With HSE06-D3//r²SCAN+rVV10, we obtain for MoCl5 adsorbed on bare InP(110) (coverage 0.68 per nm², intact) (remark: the same calculation in r2SCAN+rVV10 missed its lab check; partly dissociated, with a bond stretched by over 18%) a binding energy to the surface (negative if bound) of -2.91 eV.

With ωB97X-D3(BJ), we obtain for the gas-phase reaction Hf(CH3O)3Cp + C6H5OH → Hf(OC6H5)(CH3O)2Cp + CH3OH (second reactant: a molecular model of a phenolic hydroxyl; surface modeled: an oxidised carbon mask, or a resist) a Hf–O bond distance (reacting bond, first reactant) of 1.94 angstrom, a Hf–O Mayer bond order in the first reactant (reacting bond) of 1.02, a Hirshfeld partial charge on the Hf atom of the first reactant of 0.73 e, a second reactant's reacting H–O bond length of 0.96 angstrom and a Mayer bond index for the H-O bond that reacts in the second reactant of 0.96.

Calculations on the second transition state in the aqueous cleavage of the Si-O bond of Si(OH)3-OAl(OH)3⁻ (a cluster model of a silicate of Al) by F⁻ (3 further explicit waters, etchant at 1 mol/L, associative path; at this point: Si-O breaks and 2 H transfers) with ωB97M-V/SMD//B3LYP-D4 (remark: continuum solvation is poor at so high a charge) yield a Wiberg index of the scissile Si–O bond to the leaving group of 0.23, a net atomic charge of the silicon centre from intrinsic atomic orbitals of 1.92 e and a leaving O atom charge (IAO) of -0.95 e.

With optB88-vdW//rev-vdW-DF2, we obtain for Ru(CH2C(CH)CH2)* on Ru(0001) (remark: the same calculation in rev-vdW-DF2 missed its lab check) an E_f [reference phases: Ru(s), CH4(g), H2(g)] of 3.97 eV.

With rev-vdW-DF2, we obtain for Co(CH2CHCH2)(CO)* → Co(CH2CHCH2)* + CO* on Co(0001) a Co–C distance in the transition state, breaking bond of 2.34 angstrom, an abs(ν_imag) at the TS, rigid slab of 63 cm^-1, a net QTAIM charge on the adsorbate in the transition state of -0.65 e and a zero-point energy correction to the forward activation energy of -0.01 eV.

With r²SCAN-D4/SMD//B3LYP-D4, we obtain for HCl-mediated Ge–O bond scission in the GeO2 model cluster Ge(OH)3-OGe(OH)3 in water (3 more waters included explicitly, 1 mol dm⁻³ etchant with its components already associated, proceeds associatively) (remark: this method missed its lab check) a Δ‡G at 25 °C (greatest increase from the reactants or any preceding local minimum) of 24.4 kJ/mol and a log10(k_Eyring/s⁻¹) per bond at 25 °C with 1 mol/L pre-associated etchant of 8.5.

Calculations on the reaction O-SiMe2(NMe2)* + OH → O-SiMe(NMe2)(OH)* + Me (ligand's substitution by a radical; following O-H* + SiMe2(NMe2)2 → O-SiMe2(NMe2)* + HNMe2; the grafted Si is bonded to one O of the surface) on hydroxylated α-cristobalite SiO2(101) with 4.9 single silanols per nm² (in-plane supercell area 1.63 nm²) with HSE06-D3(BJ)//r²SCAN+rVV10 (remark: not checked against measurements) yield an overall reaction energy, from separated reactants to separated products of -1.81 eV.

Calculations on the reaction HfCl4 → HfCl3* + Cl* at a full inhibitor layer of butylphosphonic acid (bound by BuPO3H2 → PC4H10O3* + ½ H2; 5.6 per nm²) on clean TiN(100) (1.78 nm² supercell, gas pressure 10 Pa) with transition-state theory on rev-vdW-DF2//r²SCAN+rVV10 (remark: not checked against measurements; from a constrained structure, not a true saddle; its electronic state is in doubt; with estimated vibrations) yield a base-10 logarithm of the unimolecular rate constant from the adsorbed state in s⁻¹ at 250 °C of -63.9.

With binary-encounter-Bethe (BEB) theory on Hartree-Fock orbitals with an ωB97M-V threshold, we obtain for gaseous n-C3F7I (name: heptafluoro-1-iodopropane) (remark: not checked against measurements) an electron-impact TICS at 100 eV of 14.4 Å², an electron-impact TICS at 200 eV of 12.9 Å², an electron-impact TICS at 500 eV of 8.36 Å² and an electron-impact TICS at 1000 eV of 5.30 Å².

Calculations on the dissociative attachment of a free electron to MoSCl4 (gas phase, products MoCl4⁻ and S) with PBE0-D3(BJ)//ωB97X-D3(BJ) (remark: not checked against measurements) yield a thermodynamic threshold (T = 0 K) of 0.01 eV.

With harmonic transition-state theory on rev-vdW-DF2, we obtain for the reaction H2O* → OH* + H* on W(110) (remark: this method missed its lab check on barriers) a log10 of the rate constant of the forward reaction in s⁻¹ at 200 °C of 9.2, a log10 of the rate constant of the forward reaction in s⁻¹ at 300 °C of 9.7, a log10 of the rate constant of the forward reaction in s⁻¹ at 400 °C of 10.1, a log10 of the reverse rate coefficient in s⁻¹ per surface site at 300 °C, for unit coverages of the reacting species of -1.6 and a log10 of the fraction of gas-phase collisions with the surface that lead to reaction at 300 °C of -0.1.

Calculations on the reaction Ru(dmbd)(CO)2* + H2 → Ru(dmbd)(CO)2(H2) (which leaves the surface) on amorphous Al2O3 (7.2 OH/nm²) after the reaction Ru(dmbd)(CO)3 → Ru(dmbd)(CO)2* + CO (in-plane cell area 1.11 nm²) with r²SCAN+rVV10 (remark: one patch of a glass that a learned potential made; the slab has a lower form) yield a d_TS(Ru–H) of the bond formed in the reaction of 2.52 angstrom, a d_TS(Ru–O) of the bond cleaved in the reaction of 2.99 angstrom, a lower limit of the transition-state imaginary frequency of 216 cm^-1 and a ZPE correction to the transition-state energy, relative to the separated reactants of 0.06 eV.